Calculated properties

Crystal & System & Method & Remark & Hf 4f7/2 core-electron binding energy (CEBE) from the adsorbate-free substrate's vacuum level on a scale anchored to one measured line [eV] \\
\hline
hydroxylated monoclinic HfO2(-111) surface (2.3 terminal OH/nm², 2.3 bridging OH/nm²) & surface Hf atom (bonded to 6 O, and to O of the adsorbate; 1.6 Å below the adsorbate-free surface's top heavy atom; one of 3 alike) beside intact adsorbed Mo(CO)6, coverage 0.76 per nm² & PBEsol ΔSCF on r2SCAN+rVV10 geometries & its lab check passed, but had no case like this; its calibration, in a metal, may not carry over; a bond of the surface opens; less sure for a transition metal in a compound & 21.04 \\